Computed values

When a complex of hydrogen in an interstitial position and hydrogen in an interstitial position (Hᵢ–Hᵢ) in monoclinic HfO₂ (total magnetic moment 1 μB for q = +1 and 0 μB for q = 0, metastable configuration at q = 0) is calculated with HISS (remark: one charge is never the lowest (negative U); a lower electronic state was found; such values missed their lab check), the lattice relaxation energy in charge state +1, starting from the relaxed structure of charge state 0 is 0.88 eV, the dimensionless Huang–Rhys coupling constant S for the defect relaxing in charge state +1 from its charge 0 geometry is 24, the effective phonon energy at charge +1, +1/0 configuration coordinate is 28 meV, the lattice relaxation energy in charge state 0, starting from the relaxed structure of charge state +1 is 0.62 eV, the dimensionless Huang–Rhys coupling constant S for the defect relaxing in charge state 0 from its charge +1 geometry is 16 and the effective phonon energy at charge 0, +1/0 configuration coordinate is 27 meV.

When chromium substituting for silicon (Cr_Si) in beta-Si₃N₄ (total magnetic moment 1 μB for q = +1 and 2 μB for q = 0) is calculated with r2SCAN meta-GGA (remark: from an extrapolated curve; such values missed their lab check), the lattice relaxation energy in charge state +1, starting from the relaxed structure of charge state 0 is 0.55 eV and the dimensionless Huang–Rhys coupling constant S for the defect relaxing in charge state +1 from its charge 0 geometry is 6.5.

When a complex of iron in an interstitial position and hydrogen in an interstitial position (Feᵢ–Hᵢ) in Si (total magnetic moment 2 μB for q = +1 and 3 μB for q = 0, metastable configuration at q = +1) is calculated with HISS (remark: such values missed their lab check), the lattice relaxation energy in charge state +1, starting from the relaxed structure of charge state 0 is 0.11 eV, the dimensionless Huang–Rhys coupling constant S for the defect relaxing in charge state +1 from its charge 0 geometry is 5.2, the effective phonon energy at charge +1, +1/0 configuration coordinate is 22 meV, the lattice relaxation energy in charge state 0, starting from the relaxed structure of charge state +1 is 0.12 eV, the dimensionless Huang–Rhys coupling constant S for the defect relaxing in charge state 0 from its charge +1 geometry is 5.3 and the effective phonon energy at charge 0, +1/0 configuration coordinate is 22 meV.

We ran DD-r2SCAN on a complex of magnesium substituting for silicon and hydrogen in an interstitial position (Mg_Si–Hᵢ) in alpha-quartz SiO₂ (total magnetic moment 1 μB for q = -2 and 0 μB for q = -3) (remark: one charge is never the lowest (negative U); the pair isn't bound at some charges; an unsure charge correction; such values missed their lab check) and found that its lattice relaxation energy in charge state -2, starting from the relaxed structure of charge state -3 is 3.60 eV and its lattice relaxation energy in charge state -3, starting from the relaxed structure of charge state -2 is 3.24 eV.

When a nitrogen vacancy defect (v_N) in GaN (total magnetic moment 0 μB for q = +3 and 1 μB for q = +2) is calculated with HISS (remark: one charge is never the lowest (negative U); such values missed their lab check), the lattice relaxation energy in charge state +3, starting from the relaxed structure of charge state +2 is 0.93 eV, the dimensionless Huang–Rhys coupling constant S for the defect relaxing in charge state +3 from its charge +2 geometry is 38, the effective phonon energy at charge +3, +3/+2 configuration coordinate is 22 meV, the lattice relaxation energy in charge state +2, starting from the relaxed structure of charge state +3 is 0.99 eV, the dimensionless Huang–Rhys coupling constant S for the defect relaxing in charge state +2 from its charge +3 geometry is 38 and the effective phonon energy at charge +2, +3/+2 configuration coordinate is 24 meV.

We ran HISS on B on Si's site in 4H-SiC [P63mc] (on the hexagonal site of Si, net spin 1 μB at charge 0 and 0 μB at charge -1) (remark: such values missed their lab check) and found that its lattice relaxation energy in charge state 0, starting from the relaxed structure of charge state -1 is 0.61 eV, its dimensionless Huang–Rhys coupling constant S for the defect relaxing in charge state 0 from its charge -1 geometry is 11, its effective phonon energy at charge 0, 0/-1 configuration coordinate is 49 meV, its lattice relaxation energy in charge state -1, starting from the relaxed structure of charge state 0 is 1.37 eV, its dimensionless Huang–Rhys coupling constant S for the defect relaxing in charge state -1 from its charge 0 geometry is 18 and its effective phonon energy at charge -1, 0/-1 configuration coordinate is 76 meV.

When an oxygen vacancy defect (v_O) in ZnGaInO₄ [P2/m] (cation-ordered model, O sublattice site surrounded by 3 In + 1 Zn at 2.12 Å on average, spin moment 0 μB at charge +2 and 1 μB at charge +1, higher-energy local minimum at charge +2) is calculated with HSE06 hybrid DFT (remark: one charge is never the lowest (negative U); from an extrapolated curve; such values missed their lab check), the lattice relaxation energy in charge state +1, starting from the relaxed structure of charge state +2 is 0.88 eV and the dimensionless Huang–Rhys coupling constant S for the defect relaxing in charge state +1 from its charge +2 geometry is 44.

We ran r2SCAN meta-GGA on rhodium substituting for aluminum (Rh_Al) in alpha-Al₂O₃ (total magnetic moment 0 μB for q = 0 and 1 μB for q = -1) (remark: such values missed their lab check) and found that its lattice relaxation energy in charge state 0, starting from the relaxed structure of charge state -1 is 1.46 eV, its dimensionless Huang–Rhys coupling constant S for the defect relaxing in charge state 0 from its charge -1 geometry is 20, its effective phonon energy at charge 0, 0/-1 configuration coordinate is 67 meV, its lattice relaxation energy in charge state -1, starting from the relaxed structure of charge state 0 is 1.51 eV, its dimensionless Huang–Rhys coupling constant S for the defect relaxing in charge state -1 from its charge 0 geometry is 22 and its effective phonon energy at charge -1, 0/-1 configuration coordinate is 63 meV.